We ran RPBE//rev-vdW-DF2 on H2 adsorbed on Si-terminated PtSi(011) (axes b < a < c) precovered with 6.3 Cl per nm² (1.58 nm² cell) (remark: the same calculation in rev-vdW-DF2 missed its lab check on clean surfaces; an adsorbed state may be short-lived) and found that its change in adsorption energy relative to the clean surface (positive = weaker binding) is -0.01 eV.
When HCO adsorbed on the Ru(0001) surface precovered with 2.9 × 10^14 PF$_3$/cm² (lateral cell area: 1.02 nm²) is calculated with rev-vdW-DF2 (remark: this method missed its lab check on clean surfaces; an adsorbed state may be short-lived), the change in adsorption energy relative to the clean surface (positive = weaker binding) is 0.00 eV.